1. tetragonal AlZn4Cu4 [No. 139], Au atom occupying a Zn lattice site, sublattice concentration 1/12: r²SCAN unit-cell parameter a 7.870 Å, lattice parameter c 3.772 Å, mean dopant-site bond length (CN = 12) 2.673 Å, volume change per atom 1.331 %
2. TiSiSb [P4/nmm], (100) surface, 10.8 Å film: r²SCAN E_vac − EF 4.34 eV
3. monoclinic TaZrC2(0 1 0) [No. 12], 8.0 Å slab: GGA-PBEsol E_vac − EF 3.67 eV
4. rhombohedral Al4Pd2RuLa [No. 166], neutral vacant La site, 32-atom host supercell: r²SCAN DOS near EF (about ±0.4 eV) 0.369 states/eV per atom
5. monoclinic ScSb5Se6Te3 [No. 8], 2D sheet, thickness 1 layer: r²SCAN+rVV10 (remark: doubtful) valence band maximum below the vacuum level 4.87 eV
6. orthorhombic Cu2O3 [No. 65], neutral vacant Cu site (site 1 of 3), 30-atom supercell, Cu-rich conditions: r²SCAN defect formation energy 4.84 eV
7. rhombohedral Sn4Cu2Ag(10-11) [No. 166], 7.4 Å slab: r²SCAN mean nearest-neighbor separation 2.651 Å, extent of the slab's atomic coordinates along the surface normal 5.783 Å, smallest interatomic separation 2.587 Å
8. cubic Sn2Ir [No. 225], In atom occupying a Sn lattice site, sublattice concentration 1/16: r²SCAN unit-cell parameter a 6.363 Å, mean dopant-site bond length (CN = 4) 2.795 Å, volume change per atom 0.068 %
9. kullerudite (NiSe2), (0 0 1) facet, 5.4 Å slab: r²SCAN DOS near EF (about ±0.2 eV) 0.572 states/eV per atom
10. monoclinic Zn4CdS2Te3 [No. 8]: r²SCAN+D3(BJ)-ATM calculated Eg (direct) 1.478 eV
11. K5LiSb2 [R-3m]: OFR2 me* 0.16 mₑ
12. TiHf2S6 [P-31m], sheet, 1 layer: HSE06 calculated band gap 1.59 eV
13. Fe2PtPdNi2 [P4/mmm]: PBEsol+DMFT largest persistent d-electron local moment in the paramagnet 2.641 μB, maximum instantaneous local moment of a d shell 2.835 μB
14. orthorhombic AlIn3P3As [No. 25], neutral P antisite on the Al site, 32-atom host supercell: r²SCAN avg. 1NN radial relaxation around the defect (+ outward, − inward) 0.017 Å, maximum host-atom displacement 0.222 Å
15. monoclinic Ta4Te7S [No. 6]: r²SCAN+D3(BJ) (remark: doubtful: it includes the strain energy of another functional's geometry) excess enthalpy over a mechanical mixture of R3m TaS2 and R3m TaTe2 -4.270 meV atom⁻¹
16. Ga3Zn6Sr2, (10-10)-oriented film, ca. 13 Å thick, in the ordered crystal's own setting: GGA-PBEsol E_vac − EF 3.27 eV
17. monoclinic FeSc2Si2(0 1 0) [No. 12], 3.9 Å slab: MACE-MPA-0 (machine-learned potential) surface energy σ 1.78 J/m²
18. HfSnTe4 [Cmc21], neutral Sn vacancy, 36-atom cell: r²SCAN+D3(BJ) avg. 1NN radial relaxation around the defect (+ outward, − inward) -0.073 Å, maximum host-atom displacement 0.234 Å
19. rhombohedral In2Ti2N(11-20) [No. 166], 6.2 Å slab: HSE06 (remark: doubtful: it includes the strain energy of another functional's geometry) surface energy σ 1.27 J/m²
20. GaIn7Se8, neutral vacant In site (site 1 of 3) in a sheet, 32-atom host supercell: HSE06 calculated maximum gap around the Fermi energy 0.635 eV, calculated gap between the highest occupied and lowest unoccupied levels 0.000 eV
21. cubic diamond (C), substitutional Br dopant, sublattice concentration 1/54: HSE06 calculated maximum gap around the Fermi energy 2.563 eV, calculated gap between the highest occupied and lowest unoccupied levels 0.000 eV [expt.: undoped C (diamond, Fd-3m): band gap = 5.5 eV (300 K)]
22. triclinic Na2SVO4F3 [No. 2], neutral H interstitial, 44-atom host supercell: r²SCAN maximum host-atom displacement 0.621 Å
23. hexagonal InZr4C2Se [No. 187], neutral vacant Zr site (site 1 of 2), 32-atom host supercell: MGGAC DOS near EF (about ±0.4 eV) 0.301 states/eV per atom
24. tetragonal WNa3O4Cl [No. 129], P atom occupying an O lattice site, sublattice concentration 1/16: r²SCAN substitution energy E_sub 5.82 eV